First-principles data

According to HSEsol, CaNiIn2 (Cmcm) has a N(E) within ~0.2 eV of E_F of 0.359 states/eV per atom.

According to HSE06, the neutral Sc vacancy (VSc) (10-fold site) in Sc2CoSi2 (C2/m, no. 12) (30-atom supercell) has a N(E) within ~0.4 eV of E_F of 0.460 states/eV per atom.

At the MACE-MPA-0 (machine-learned potential) level, La2CoAg (P21/m) shows a volume of 25.6 Å³ per atom.

At the r2SCAN-L level, Y5SnS4 (I4/m, no. 87) (remark: doubtful: it includes the strain energy of another functional's geometry) shows a heat of formation of -1.88 eV atom⁻¹.

According to r2SCAN, CuGaSi2O6 (R3) has a conduction-band effective mass of 0.37 m₀.

According to PBEsol, a (010)-oriented slab of gallium (about 12 Å thick, with indium in place of the outermost gallium) (remark: doubtful) has a N(E) within ~0.2 eV of E_F of 0.409 states/eV per atom.

According to MS-PBEl, ScPdNiSi3 (C2/m, no. 12) has a N(E) within ~0.4 eV of E_F of 0.364 states/eV per atom.

At the r2SCAN level, a neutral Br vacancy in a sheet of CdMn2Br6 (36-atom cell, from the pure elements) (remark: doubtful: it includes the strain energy of another functional's geometry) shows a defect formation enthalpy ΔH_f of 3.92 eV.

At the HSE06 level, the (010) face of Au4Cu2Zn3 (C2/m, no. 12) (5.7 Å thick film) (remark: doubtful) shows a N(E) within ~0.2 eV of E_F of 0.305 states/eV per atom.

At the r2SCAN level, substitutional Sb on the Mo site (SbMo) in tetragonal strontium molybdate (on 1 of 4 sublattice sites) shows a unit-cell edge length a of 5.447 angstrom, a length of lattice vector c of 11.92 angstrom, a mean dopant-site bond length (CN = 4) of 1.892 angstrom and a relative change in volume per atom of 0.441 %.

At the SCAN level, a neutral Si interstitial in RbAgSiF6 (P312) (27-atom cell) shows a calculated widest band gap in the vicinity of the Fermi level of 1.364 eV and a calculated energy gap between occupied and unoccupied states of 1.127 eV.

According to r2SCAN+rVV10, substitutional Mn on the Ru site (MnRu) in rutile ruthenium dioxide (on 1 of 8 sublattice sites) has an electron spin polarization in an energy window around E_F of 9.73 % and a largest atomic spin magnetic moment of 2.655 μB.